Computed values

When Nb substituting for Ti in BaSrTiSe4 (P21/m) (1 in 4) is calculated with mBEEF (remark: doubtful: it includes the strain energy of another functional's geometry), the substitution energy is 1.90 eV.

When a thin (001)-oriented layer of FNSr₂ (thickness ~13 Å, Cl replacing the outermost F atoms) is calculated with r²SCAN, the ionization energy is 3.28 eV.